Simulation summary

* Ca₃NbCAs₂ (P6̄m2, hexagonal): GGA-PBE formation energy -0.37 eV/atom
* Cd4Mn2Se3Te3 (Pm): r²SCAN (remark: doubtful: it includes the strain energy of another functional's geometry) formation energy -0.66 eV/atom
* TaPtTe4 (P2/m): SCAN (remark: doubtful: it includes the strain energy of another functional's geometry) formation energy -0.26 eV/atom
* Au₂MnSnS₄ (I4̄2m, tetragonal): MACE-MPA-0 (machine-learned potential) formation energy -0.22 eV/atom
* ZrTaCu2 (Pmma): PET-OMat-S (machine-learned potential) formation energy 0.03 eV/atom
* Hg₂Zn₃S₄Se (R3m, rhombohedral): LDA (remark: doubtful: it includes the strain energy of another functional's geometry) formation energy -0.59 eV/atom
* HfTi₂SiO₈ (Pmmm, orthorhombic): GGA-PBEsol formation energy -2.96 eV/atom
* GeSb₂Se₂Te₂ (I4̄m2, tetragonal): r²SCAN formation energy -0.03 eV/atom
* Ga2AlAs3 (Cm): PET-OMat-S (machine-learned potential) formation energy -0.38 eV/atom
* NbRh (P4/mmm): GGA-PBEsol (remark: doubtful: it includes the strain energy of another functional's geometry) formation energy -0.42 eV/atom
* MnCo₃ (Pm3̄m, cubic): GGA-PBEsol (remark: not the ground state; doubtful) formation energy 0.11 eV/atom
* lithium aluminum diselenide (Pna2₁, orthorhombic): GGA-PBEsol formation energy -1.06 eV/atom
* LiAlC₂O₆ (R3̄, rhombohedral): MACE-MPA-0 (machine-learned potential) formation energy -2.11 eV/atom
* MnFeNi₆ (P4/mmm, tetragonal): revPBE (remark: doubtful: it includes the strain energy of another functional's geometry) formation energy -0.13 eV/atom
* In4P2AsSb (R3m): PET-OMat-S (machine-learned potential) formation energy -0.16 eV/atom
* Cu₆S₅Se (P3m1, trigonal): MACE-MPA-0 (machine-learned potential) formation energy -0.18 eV/atom
* Ti₂CrN₃ (C2/c, monoclinic): GGA-PBE (remark: doubtful: it includes the strain energy of another functional's geometry) formation energy -1.32 eV/atom
* TaW₂N₃ (Cm, monoclinic): GGA-PBE (remark: doubtful: it includes the strain energy of another functional's geometry) formation energy -0.44 eV/atom
* ordered ZrS₁.₈Se₀.₂ (P3m1, trigonal): PBE+D3(BJ) formation energy -1.63 eV/atom
* HfSiC₂ (Pm, monoclinic): GGA-PBE formation energy -0.18 eV/atom
* MoTaSe4 (P-6m2): PET-MAD-S 1.6 (machine-learned potential) (remark: doubtful: it includes the strain energy of another functional's geometry) formation energy -0.81 eV/atom
* Co₂ZrSi₂ (I4/mmm, tetragonal): GGA-PBEsol formation energy -0.89 eV/atom
* ordered Si₀.₁Ge₀.₉ (Imm2, orthorhombic): PET-OMat-S (machine-learned potential) formation energy 0.01 eV/atom
* PbSnPBi (R3m, rhombohedral): PET-MAD-S 1.6+D3(BJ) (machine-learned potential) formation energy 0.09 eV/atom